DFT results

According to r²SCAN, YNi2 (space group Fd-3m) has a density ρ of 7.59 g/cm^3, an energy above the convex hull of competing phases of 5 meV per atom, a cohesive energy of 4.84 eV atom⁻¹ and a density of states at the Fermi level of 0.39 per eV per atom.